First-principles data

## gaseous NbF5(OMe2)⁻, doublet, anion of: (dimethyl ether)pentafluoroniobium
ωB97X-D3(BJ) results
Hirshfeld charge on the Nb atom: 0.73 e
least positive Hirshfeld charge on one F atom: -0.39 e
most positive Hirshfeld charge on one F atom: -0.33 e
Hirshfeld charge on the dimethyl ether ligand: 0.06 e
Hirshfeld spin population on the Nb atom: 0.82
lowest Hirshfeld spin population on one F atom: 0.00